First-principles data

According to r2SCAN meta-GGA, K2MoO2(P2O7) [C2/c] has a root-mean-square displacement of K along one axis at 298 K of 0.150 angstrom, a root-mean-square displacement of Mo along one axis at 298 K of 0.103 angstrom, a root-mean-square displacement of P along one axis at 298 K of 0.105 angstrom and a root-mean-square displacement of O along one axis at 298 K of 0.133 angstrom.

According to r2SCAN meta-GGA, Ho4Na5Si4O16F [I-4] has a root-mean-square displacement of Na along one axis at 298 K of 0.124 angstrom, a root-mean-square displacement of Ho along one axis at 298 K of 0.065 angstrom, a root-mean-square displacement of Si along one axis at 298 K of 0.064 angstrom, a root-mean-square displacement of O along one axis at 298 K of 0.087 angstrom and a root-mean-square displacement of F along one axis at 298 K of 0.099 angstrom.

At the r2SCAN meta-GGA level, Ga12CoU4 [Im-3m] shows a root-mean-square displacement of U along one axis at 298 K of 0.064 angstrom, a root-mean-square displacement of Co along one axis at 298 K of 0.082 angstrom and a root-mean-square displacement of Ga along one axis at 298 K of 0.084 angstrom.

According to r2SCAN+rVV10, Hg2KRbAs2 [P-3m1] has a root-mean-square displacement of Rb along one axis at 298 K of 0.144 angstrom, a root-mean-square displacement of K along one axis at 298 K of 0.144 angstrom, a root-mean-square displacement of Hg along one axis at 298 K of 0.126 angstrom and a root-mean-square displacement of As along one axis at 298 K of 0.135 angstrom.

According to r2SCAN+U, Co(VO)2(PO4)2·4H2O [P-1] has a root-mean-square displacement of Co along one axis at 298 K of 0.108 angstrom, a root-mean-square displacement of V along one axis at 298 K of 0.074 angstrom, a root-mean-square displacement of H along one axis at 298 K of 0.179 angstrom, a root-mean-square displacement of P along one axis at 298 K of 0.077 angstrom and a root-mean-square displacement of O along one axis at 298 K of 0.112 angstrom.

According to r2SCAN+U, GaFeAg2O4 [P-3m1] has a root-mean-square displacement of Ag along one axis at 298 K of 0.091 angstrom, a root-mean-square displacement of Fe along one axis at 298 K of 0.072 angstrom, a root-mean-square displacement of Ga along one axis at 298 K of 0.067 angstrom and a root-mean-square displacement of O along one axis at 298 K of 0.075 angstrom.

According to r2SCAN+U, Ba4Co6F19 [C2] has a root-mean-square displacement of Ba along one axis at 298 K of 0.092 angstrom, a root-mean-square displacement of Co along one axis at 298 K of 0.091 angstrom and a root-mean-square displacement of F along one axis at 298 K of 0.111 angstrom.

According to r2SCAN meta-GGA, Ag2SiS3 [P21/c] has a root-mean-square displacement of Ag along one axis at 298 K of 0.192 angstrom, a root-mean-square displacement of Si along one axis at 298 K of 0.115 angstrom and a root-mean-square displacement of S along one axis at 298 K of 0.133 angstrom.

According to r2SCAN meta-GGA, Lu7GdO12 [I212121] has a root-mean-square displacement of Gd along one axis at 298 K of 0.061 angstrom, a root-mean-square displacement of Lu along one axis at 298 K of 0.061 angstrom and a root-mean-square displacement of O along one axis at 298 K of 0.072 angstrom.

According to r2SCAN meta-GGA, LiGeTaO5 [P21/c] has a root-mean-square displacement of Li along one axis at 298 K of 0.129 angstrom, a root-mean-square displacement of Ge along one axis at 298 K of 0.069 angstrom, a root-mean-square displacement of Ta along one axis at 298 K of 0.063 angstrom and a root-mean-square displacement of O along one axis at 298 K of 0.092 angstrom.

At the r2SCAN meta-GGA level, D019 Ir3W shows a root-mean-square displacement of W along one axis at 298 K of 0.045 angstrom and a root-mean-square displacement of Ir along one axis at 298 K of 0.047 angstrom.

At the r2SCAN meta-GGA level, Y3O3S [R-3] shows a root-mean-square displacement of Y along one axis at 298 K of 0.066 angstrom, a root-mean-square displacement of O along one axis at 298 K of 0.076 angstrom and a root-mean-square displacement of S along one axis at 298 K of 0.075 angstrom.